Simulation summary

Task: estimate the DFT-PBEsol result for the band of the Sn-O stretch of OH bonded to Sn (the lower in wavenumber of 2 such; one mode per cell) at the reacting site before the step Sn-O-H* + HfCl4 → Sn-O-HfCl3* + HCl (earlier: SnCl4 binds at O-H and loses Cl as HCl, then H2O replaces the grafted group's Cl with OH, releasing HCl (three times)) on α-cristobalite SiO2(101) with a single-silanol density of 4.9 nm⁻² (1.6 nm² cell) (remark: such values missed their lab check in r2SCAN+rVV10).
Answer: harmonic wavenumber 528 cm-1

Task: estimate the DFT-r2SCAN result for As on Te's site next to P on Te's site in zinc-blende CdTe (F-43m) (charge +1, Cs symmetry, local vibrational mode: the 3rd highest of 4).
Answer: harmonic wavenumber 249 cm-1 and harmonic wavenumber (64-site cell, one k-point) 258 cm-1

Q: What does DFT-PBEsol give for the band of the bend of OH bonded to Ga (mixed with the bend of OH bonded to two Zn; the higher in wavenumber of 2 such; one mode per cell) at the reacting site before the step O-H* + O-AlMe2* → (O)2AlMe* + CH4 (earlier: AlMe3 monomer binds at O-H and loses Me as CH4) on amorphous InGaZnO4 with 6.9 OH/nm² (1.2 nm² cell) (remark: such values missed their lab check in r2SCAN+rVV10; one small patch, and a learned potential made the glass)?
A: The harmonic wavenumber is 972 cm-1.

Task: estimate the PBEsol at r²SCAN's lattice result for a N-for-O substitution paired with a N-for-O substitution in o-HfO2 (Pca21, orthorhombic) (charge +1, at a 3-fold site of O, C1 symmetry, local vibrational mode: the only one, mainly a stretch of N-N) (remark: its lab check passed, but had no case like this).
Answer: harmonic wavenumber 1110 cm-1

Task: estimate the r²SCAN+rVV10 result for the band of the wag of SiH2 bonded to C and Ge (mixed with the rock of CH3 bonded to Si; Si-C stretch of CH3 bonded to Si; one mode per cell) at the reacting site after the step SiH3CH3(g) → SiH2CH3* + H* (at neighbouring atoms of two dimers in one row (bare Si and bare Ge)) on clean, 2×1-reconstructed (001) face of silicon (2.4 nm² cell) (remark: the product may have lower forms).
Answer: harmonic wavenumber 668 cm-1 and harmonic wavenumber with D in place of H 492 cm-1

Q: What does HSE06 at r²SCAN's lattice give for Li on Ga's site next to Si on Ga's site in β-Ga2O3 (C2/m) (charge -1, at a 4-fold site of Ga and a 6-fold site of Ga, C1 symmetry, local vibrational mode: the highest of 4, mainly a stretch of O-Si) (remark: its lab check passed, but had no case like this)?
A: The harmonic wavenumber is 986 cm-1.

Q: What does DFT-r2SCAN give for a C-for-O substitution paired with a Ga-for-Zr substitution in monoclinic ZrO2 (P21/c, monoclinic) (charge +1, at a 3-fold site of O, C1 symmetry, local vibrational mode: the highest of 2) (remark: its lab check passed, but had no case like this; the structure may be metastable in r2SCAN)?
A: The harmonic wavenumber is 1013 cm-1 and the harmonic wavenumber (¹³C in place of ¹²C at the defect's C) is 987 cm-1.

Q: What does DFT-PBEsol give for the band of the Mo-O stretch of O bonded to two Cu and Mo (one mode per cell) at the reacting site after the step MoO2Cl2 → MoO2Cl* + Cl* on pristine Cu(110) slab (1.1 nm² cell) (remark: such values missed their lab check in r2SCAN+rVV10; the product may have lower forms)?
A: The harmonic wavenumber is 732 cm-1.